First-principles data

rhodium in Fm-3m, brittle cleavage on a (111) plane containing an interstitial helium layer, helium sheet concentration 4.0/nm², equivalent to 1 in every 4 primitive planar cells, neutral supercell, split at an interlayer distance of 2.19 Å
functional: PBEsol on rescaled r²SCAN geometries
remark: not checked against measurements; may be of another magnetic state
change in the work of rigid separation from the pure host value, per helium atom: -3.36 eV
σ_max of the rigid traction–separation curve (estimated at the r²SCAN peak position): 20.2 GPa
relative change in peak traction compared with the pure crystal, estimated at the r2SCAN peak opening: -46.7 %